First-principles data

Calculations on O interstitial near the amorphous Al<sub>2</sub>O<sub>3</sub>/amorphous SiO<sub>2</sub> interface (4.7 Å into the amorphous Al2O3 from interface 1, bonded to 2 Al + 1 O at charge +1, bonded to 3 Al at charge -2) with r2SCAN (remark: one site in one model; one charge is only metastable; the glass itself may hold the carrier; includes a wider rearrangement of the stack; its depth differs with its charge; the same calculation in HSE06 missed its lab check) yield an E<sub>t</sub> − E<sub>v</sub> (+1/0), a-Al<sub>2</sub>O<sub>3</sub> of -0.64 eV.
Calculations on C interstitial near the amorphous Al<sub>2</sub>O<sub>3</sub>/amorphous InGaZn<sub>4</sub>O<sub>7</sub> interface (1.3 Å into the amorphous Al2O3 from interface 2, bonded to 2 O + 1 Zn at charge +2, bonded to 1 Al + 1 In + 2 O at charge 0) with HSE06 (remark: one site in one model; one charge is only metastable; includes a wider rearrangement of the stack; not converged with the cell's size; its depth differs with its charge; this method missed its lab check) yield an E<sub>t</sub> − E<sub>v</sub> (+2/0), a-Al<sub>2</sub>O<sub>3</sub> of 2.86 eV and a separation between the amorphous Al<sub>2</sub>O<sub>3</sub> conduction-band edge and the +2/0 trap level, E<sub>C</sub> − E<sub>t</sub> of 2.58 eV.
With HSE06, we obtain for As substituting for Ga near the interface of Al<sub>2</sub>O<sub>3</sub> with the cation-terminated In<sub>0.5</sub>Ga<sub>0.5</sub>As(001) surface (0.6 Å into the In0.5Ga0.5As from interface 1, the upper cation-terminated (001) face of In0.5Ga0.5As against Al2O3, at a site bonded to 2 As + 2 O) (remark: one site in one model; a metastable level; not converged with the cell's size; this method missed its lab check) an E<sub>t</sub> − E<sub>v</sub> (+1/0), a-Al<sub>2</sub>O<sub>3</sub> of 2.63 eV and a separation between the amorphous Al<sub>2</sub>O<sub>3</sub> conduction-band edge and the +1/0 trap level, E<sub>C</sub> − E<sub>t</sub> of 2.81 eV.